Simulation summary

Compound, Space group, Theory, Shear modulus (Hill average) [GPa], Young's modulus (Hill average) [GPa], Poisson's ratio (Hill average)
Hf2ZrTi3N6, No. 8, PET-MAD-S 1.6 (machine-learned potential), 138.7, 345.8, 0.247